Calculated properties

Formula & Space group & Case & Method & Remark & Result \\
\hline
ZrNb2 & Fmmm & (010) surface, 14.8 Å film & PBE & - & DOS(E$_{F}$) 1.599 states/eV per atom \\
D019 Ti$_{3}$In & - & - & PBEsol & doubtful & DOS within ~0.2 eV of E$_{F}$ 0.867 states/eV per atom \\